Calculated properties

WC run on TiHf2C3(010) surface in No. 71, 4.5 Å thick layer (remark: doubtful) finished: work function Φ = 3.13 eV
DFT (LDA) run on HfNb3Ti2C6 in C2/m, (100) surface, 19.9 Å film finished: work function Φ = 4.24 eV
DFT-PBEsol run on CrB-type ZrSi(010) surface, 14.8 Å thick layer finished: work function Φ = 3.27 eV
DFT-r2SCAN run on FeCoNi2 in Pmm2, (110) surface, 6.1 Å film finished: work function Φ = 4.96 eV